DFT results

Calculations on V_Al + H near the interface of a-Al2O3 on a-InGaZnO4 (1.8 Å into the amorphous Al2O3 from interface 1) with DFT-r2SCAN (remark: one site in one model; includes a wider rearrangement of the stack; not checked against measurements) yield a binding energy with respect to atomic H (positive = exothermic binding), q = -2 → -2 of 5.59 eV, an E_bind of H (isolated-atom reference, positive = stable against loss of the atom), EF at mid-gap of amorphous InGaZnO4 of 4.74 eV and an energy required to remove the H atom to a free atom, with the Fermi level at the CBM of amorphous InGaZnO4 of 3.98 eV.

Calculations on C_O-H complex near the a-Al2O3/a-In3GaZn2O8 interface (0.3 Å into the amorphous Al2O3 from interface 1) with DFT-r2SCAN (remark: one site in one model; not checked against measurements) yield a binding energy with respect to atomic H (positive = exothermic binding), q = -1 → -1 of 3.79 eV.

With DFT-r2SCAN, we obtain for a Ge dangling bond (backed by three O) after H addition, near the GeO2/Ge(001) interface (3.6 Å into the amorphous GeO2 from interface 2) (remark: one site in one model; a nearby site is lower; a lower state of another sort isn't counted; a lower structure may be missing; not checked against measurements) a binding energy with respect to atomic H (positive = exothermic binding), q = 0 → 0 of 3.53 eV, a dissociation energy to release a free H atom with the Fermi level at the VBM of Ge (positive if bound) of 3.53 eV, a BE relative to gas-phase atomic H (EF = (EC + EV)/2 of Ge, positive = favorable binding) of 3.53 eV and an energy required to remove H as a free atom with EF at the bottom of the Ge conduction band of 3.53 eV.

Calculations on a C dangling bond (backed by three Si) with added H near the interface of SiO2 on the polar faces of 4H-SiC (model 3) (0.9 Å into the 4H-SiC from interface 2, the C face, (000-1), of 4H-SiC against SiO2) with HISS (remark: one site in one model; a lower structure may be missing; the same calculation in HSE06 missed its lab check) yield a binding energy with respect to atomic H (positive = exothermic binding), q = 0 → 0 of 4.49 eV, a binding energy relative to an isolated H atom (positive if bound) with the Fermi level at the 4H-SiC valence band maximum of 4.49 eV, an Eb vs. free H atom (EF = Ev + Eg/2 in 4H-SiC, > 0 if bound) of 4.49 eV and a binding energy relative to an isolated H atom with the Fermi level at the conduction band minimum of 4H-SiC (positive = bound) of 3.04 eV.